DFT results

Compound & Space group & Case & Theory & Remark & Result \\
\hline
Cu3O & P-31m & - & PBEsol+U & - & average DOS within approximately ±0.4 eV of the Fermi level 0.212 states/eV per atom \\
AgSbSe3 & No. 63 & - & mBEEF & - & average DOS within approximately ±0.4 eV of the Fermi level 0.173 states/eV per atom \\
intermetallic RuZn2Pd & No. 65 & - & r2SCAN+rVV10 & - & average DOS within approximately ±0.4 eV of the Fermi level 0.790 states/eV per atom \\
intermetallic Ag3Cu2 & No. 69 & - & HSEsol & - & average DOS within approximately ±0.4 eV of the Fermi level 0.221 states/eV per atom \\
yttrium copper silver carbide (Y2CuAgC) & No. 123 & - & LDA & - & average DOS within approximately ±0.4 eV of the Fermi level 0.699 states/eV per atom \\
intermetallic Sr3Hf2TiPt6 & No. 65 & - & r2SCAN & - & average DOS within approximately ±0.4 eV of the Fermi level 0.555 states/eV per atom; highest zone-center phonon frequency of the computed cell 229.6 cm-1; mixing energy relative to SrHfPt2 and SrTiPt2 in the P4/mmm structure 4.084 meV atom⁻¹ \\
intermetallic LaFeCo2 & No. 12 & - & PBEsol & doubtful: it relaxed to a cell whose proportions differ from the given one's by over 8% & average DOS within approximately ±0.4 eV of the Fermi level 1.083 states/eV per atom; spin polarization around the Fermi energy -29.16 %; highest zone-center phonon frequency of the computed cell 296.2 cm-1; largest single-site spin moment (m_max) 1.751 Bohr magnetons \\
MgHf3ZrZn & I4/mmm & - & HSEsol & - & average DOS within approximately ±0.4 eV of the Fermi level 0.559 states/eV per atom \\
scandium iron telluride (Sc5FeTe6) & No. 162 & - & HSE06 & - & average DOS within approximately ±0.4 eV of the Fermi level 0.422 states/eV per atom; spin polarization around the Fermi energy -5.19 %; largest single-site spin moment (m_max) 2.905 Bohr magnetons \\
MgCu4P2 & P42/mnm & - & rVV10 & - & average DOS within approximately ±0.4 eV of the Fermi level 0.165 states/eV per atom \\
intermetallic Ta9Sn2Pb & No. 12 & - & SCAN+rVV10 & - & average DOS within approximately ±0.4 eV of the Fermi level 0.635 states/eV per atom \\
intermetallic Hf2MoPt & No. 123 & - & PBEsol & - & average DOS within approximately ±0.4 eV of the Fermi level 0.639 states/eV per atom \\
intermetallic Nb2PtNi & No. 65 & - & r2SCAN+rVV10 & - & average DOS within approximately ±0.4 eV of the Fermi level 0.671 states/eV per atom \\
Ba3FeBi2O9 & P-3m1 & +2.25% shear strain between [11-20] and [1-100] & HISS & - & average DOS within approximately ±0.4 eV of the Fermi level 0.058 states/eV per atom; spin polarization around the Fermi energy -37.56 %; largest single-site spin moment (m_max) 4.184 Bohr magnetons; strain energy 1.904 meV atom⁻¹; shear stress 1.867 GPa \\
intermetallic VZn3 & No. 69 & - & HSE06 & - & average DOS within approximately ±0.4 eV of the Fermi level 0.227 states/eV per atom; spin polarization around the Fermi energy 8.35 %; highest zone-center phonon frequency of the computed cell 237.8 cm-1; largest single-site spin moment (m_max) 2.480 Bohr magnetons \\
intermetallic LaCo4Al & No. 65 & - & optB88-vdW & - & average DOS within approximately ±0.4 eV of the Fermi level 1.354 states/eV per atom; spin polarization around the Fermi energy -56.05 %; largest single-site spin moment (m_max) 1.169 Bohr magnetons \\
CoMn & Pm-3m & - & vdW-DF-cx & - & average DOS within approximately ±0.4 eV of the Fermi level 0.919 states/eV per atom; spin polarization around the Fermi energy 74.28 %; largest single-site spin moment (m_max) 2.799 Bohr magnetons \\
intermetallic NbPtAl2 & No. 65 & - & PBEsol & - & average DOS within approximately ±0.4 eV of the Fermi level 0.454 states/eV per atom \\
calcium tungsten nitride (Ca3W2N6) & No. 139 & (001) plane strained biaxially by -1.2% & MS1 & - & average DOS within approximately ±0.4 eV of the Fermi level 0.083 states/eV per atom \\
intermetallic AuPd2 & No. 225 & - & PBEsol & - & average DOS within approximately ±0.4 eV of the Fermi level 1.757 states/eV per atom; highest zone-center phonon frequency of the computed cell 201.4 cm-1 \\
cadmium nitride (Cd3N2) & No. 12 & - & optB88-vdW & - & average DOS within approximately ±0.4 eV of the Fermi level 0.091 states/eV per atom \\
hafnium tin platinum selenide (Hf2SnPtSe8) & No. 10 & - & rVV10 & - & average DOS within approximately ±0.4 eV of the Fermi level 0.284 states/eV per atom; VRH shear modulus G 17.37 GPa; VRH Young's modulus 45.13 GPa; Poisson's ratio ν_H in the Hill approximation 0.299 \\
hexagonal close-packed Al & - & - & r2SCAN & - & average DOS within approximately ±0.4 eV of the Fermi level 0.395 states/eV per atom \\
intermetallic Ti2WAl & No. 123 & - & optB88-vdW & - & average DOS within approximately ±0.4 eV of the Fermi level 0.689 states/eV per atom \\